Calculated properties

formula & symmetry & functional & result \\
\hline
Hf$_2$CTe & R3m, No. 160 & r2SCAN meta-GGA & number of electrons in occupied 5d states per Hf atom 3.0; number of electrons in occupied 2p states per C atom 3.3; E$_F$-referenced center of mass of the occupied C 2p partial DOS -3.99 eV; number of electrons in occupied 5s states per Te atom 1.6; E$_F$-referenced center of mass of the occupied Te 5s partial DOS -12.92 eV; number of electrons in occupied 5p states per Te atom 4.3 \\
ZnFe$_2$La$_6$ & Immm, No. 71 & r2SCAN meta-GGA & number of electrons in occupied 3d states per Zn atom 9.9; E$_F$-referenced center of mass of the occupied Zn 3d partial DOS -7.05 eV \\